DFT results

[RPBE//r2SCAN+rVV10] bare rutile SnO₂(110) after adsorption of 1.6 H per nm², reaction H(g) → H(surface), surface unit cell of 1.29 nm² (remark: not checked against measurements; electrons probably enter the slab's conduction band, so it's sensitive to the cell and method; sensitive to the slab's thickness): avg. reaction energy, zero to current coverage = -3.33 eV
[RPBE//r2SCAN+rVV10] Ge(100)-(2×1), with one Cl on each dimer atom, etch step (*Ge)2GeCl2 → the surface without it + GeCl2(g) (GeCl2 leaving; once the site has reacted with 1 HCl), 1.28 nm² cell (remark: r2SCAN+rVV10 missed its lab check on barriers; a lower path may exist; includes the strain of a crowded layer): E_a = 0.89 eV, reverse activation energy from the adsorbed products = 0.84 eV
[r2SCAN-D4/SMD//B3LYP-D4 with no outer waters] aqueous conversion of [Sc(NH2O)(H2O)5]²⁺ (distorted pentagonal bipyramidal, singlet, ligand bound by 1 O on N and 1 amine N) to [Sc(NH2O)(H2O)6]²⁺ (dodecahedral, singlet, ligand bound by 1 O on N and 1 amine N), balanced by liquid water; ligand, in any protonation state: hydroxylamine (remark: not checked against measurements): standard ΔG at 25 °C = 8.5 kJ mol⁻¹
[DD-PBE0 on HSE06 geometries] diamond cubic silicon, N on a lattice site next to Se on a lattice site, charge 0, spin 1/2, about C3v symmetry, nucleus: Si with 1 N at 1.83 Å and 3 Si at 2.36 to 2.43 Å, 4.62 Å from the atom with the most spin, mean of 3 alike (remark: the cell is far too small for this state; sensitive to the k-mesh): Voronoi spin population of the atom = 0.021 electrons
[ωB97M-V//ωB97X-D3(BJ)] gaseous FeCpMe(CO)2, name: dicarbonyl(cyclopentadienyl)(methyl)iron: ΔE_relax (cation, neutral geometry → cation geometry) = -0.31 eV
[ωB97X-D3(BJ)] gaseous Cu(OH)(iPr-amd)⁺, triplet, cation of: (N,N'-diisopropylacetamidinato)(hydroxo)copper: copper–oxygen distance = 1.745 Å, minimum Cu–N distance between central atom and ligand = 1.996 Å, longest center-to-ligand Cu–N distance = 2.001 Å, angle N-Cu-N = 65 degrees, narrowest N–Cu–O angle = 145 degrees, largest ∠N–Cu–O = 150 degrees
[ωB97M-V/C-PCM//B3LYP-D4 with no outer waters] 2-electron reduction of aqueous [AsO₂(HPO₄)(OH)]²⁻, with uptake of 2 H⁺, to [As(PO₄)(OH)₂]²⁻ and H₂O, ligand, in any protonation state: phosphate (remark: the same calculation in ωB97M-V/SMD missed its lab check): standard reduction potential E° versus the standard hydrogen electrode = 0.43 V
[r²SCAN] tungsten carbide (WC) (space group P-6m2), V_W–N complex, N surrounded by 5 W and 1 C, with matrix C pushed off the regular sites: lowest of the three local vibrational mode energies of N (host atoms fixed) = 67 meV, second-lowest of the three local vibrational mode energies of N (host atoms fixed) = 69 meV, ħω_max of the three N modes (fixed host) = 71 meV
[B3LYP-D4/C-PCM] aqueous reaction of water with the SiO₂ model cluster Si(OH)F₂-OSiH₃ that breaks the Si–O bond, with 1 more explicit water, in pure H2O, adduct-forming associative path (remark: this method missed its lab check): free-energy increase ΔG at 25 °C between the two states identified by ωB97M-V as setting the barrier = 70.8 kJ mol⁻¹
[ωB97M-V/SMD//B3LYP-D4 with no outer waters and a literature proton hydration energy] aqueous half-reaction [WF₅(OH)] + e⁻ ⇌ [WF₅(OH)]⁻ (remark: this method missed its lab check; the method's mean absolute error on like measurements is 0.49 V): standard reduction potential E° versus the standard hydrogen electrode = 0.68 V
[r2SCAN+rVV10 on r2SCAN geometries] added Ag atom in a-SiCN:H (H content 21 at.%), mean over the most stable site of each cell (remark: not checked against measurements; the glass is a bond-switching model; the guest binds to a flaw of the glass in some cells; charge or spin leaves the guest in some cells): (0/−1) defect level above the top of the valence band = 1.45 eV
[optB86b-vdW on r2SCAN geometries] tungsten (W) (space group Pm-3n), Na on a lattice site, lowest-energy inequivalent site (remark: not checked against measurements): dissolution energy of Na, referenced to bulk Na = 4.17 eV
[r²SCAN] As vacancy near the interface of Al₂O₃ on an As-terminated In₀.₅Ga₀.₅As(001) surface, d = 3.8 Å from interface 1 on the In₀.₅Ga₀.₅As side, upper In₀.₅Ga₀.₅As (001) face with As termination contacting Al₂O₃, 2×Ga + 2×In coordination (remark: one site in one model; one charge is only metastable; the same calculation in HSE06 missed its lab check): defect transition level (+3/+2) above E_V of In₀.₅Ga₀.₅As = -0.10 eV
[r2SCAN-D4//ωB97X-D3(BJ) (ωB97X-V for some structures)] WO(CH₃)F₃···Ga(CH₃)₂F product complex formed by gas-phase ligand exchange between WOF₄ and Ga(CH₃)₃, multiplicity = 1 (remark: not checked against measurements): relative enthalpy at 298 K (vs. separated reactants) = -88.5 kJ mol⁻¹
[rev-vdW-DF2//r2SCAN+rVV10] hydroxylated hexagonal La2O3(0001), with 10.0 OH per nm², etch step *La + *OH + HF(g) → *La-F + H2O(g) (HF turning OH into H2O), 1.20 nm² cell (remark: not checked against measurements; a better way to the gas may need less; a higher saddle may lie on the way; the saddle covers only a later part of the step; the surface has many forms, and lower ones may exist; the surface is metastable, as it has a lower form): overall energy barrier (largest increase from any state to a subsequent one, including desorption) = 0.95 eV
[LAK with a full core hole on r2SCAN geometries] amorphous mixed oxide of indium, gallium and zinc in the atomic proportions 2:1:1, O atom (neighbours In at 2.05 Å (which has 5 O), In at 2.09 Å (6 O), In at 2.19 Å (6 O); 2.94 Å from the defect) at an O vacancy (charge 0; the missing O was bonded to 1 In, 2 Ga and 1 Zn; nearest metals Ga at 1.6 Å, Ga at 1.6 Å, In at 2.2 Å, Zn at 2.4 Å and In at 3.7 Å) (remark: such values missed their lab check; a learned potential made the glass): O K-edge onset energy relative to that of the same atom in the defect-free cell = -0.53 eV, defect-induced shift of the same atom's O K-edge absorption centroid = 0.08 eV